{"formula": "P42/nmc HfO2 with 50 cation% Zr layered plane by plane into adjacent cation planes normal to the polar phase's c-axis", "case": "Hf16Zr16O64 supercell, cell shape and volume relaxed to zero stress", "xc": "HSE06 on r2SCAN+rVV10 geometries", "remark": "the same calculation in r2SCAN+rVV10 missed its lab check", "energy relative to the polar Pca21 phase [meV per formula unit]": 54.5}
{"formula": "aqueous half-reaction [Ru(NH3)2(H2O)4]³⁺ + e⁻ ⇌ [Ru(NH3)2(H2O)4]²⁺", "xc": "r2SCAN-D4/SMD//B3LYP-D4 with no outer waters and a literature proton hydration energy", "remark": "the same calculation in ωB97M-V/SMD missed its lab check; the method's mean absolute error on like measurements is 0.26 V", "standard reduction potential vs SHE [V]": 0.24}
{"formula": "free-standing (110) film of 5 cation layers cut from zinc blende (F-43m) GaN", "case": "clean slab, indexed to a 4.5 × 4.5 × 4.5 Å bulk cell", "xc": "one-shot HSE06 on r2SCAN+rVV10 orbitals and geometries", "remark": "not checked against measurements; the k-mesh can miss a band edge", "electron affinity (from the bulk band edge, mean of both faces) [eV]": 3.83}
{"formula": "amorphous SiBCN with 8 at.% H (Si28B24N54C8H10 model)", "case": "one NH3 molecule, static structure, most stable location in one simulation box, center-to-nearest-atom distance in undisturbed glass: 1.88 Å, shortest contact: N···B 1.57 Å", "xc": "r2SCAN+rVV10", "remark": "the glass is a bond-switching model; for the intact gas, which may also react with the glass", "Bader charge of the molecule [e]": -0.03, "longest bond length in the molecule [Å]": 1.043, "largest displacement of an atom of the glass [Å]": 0.59, "strain energy of the glass [eV]": 1.12}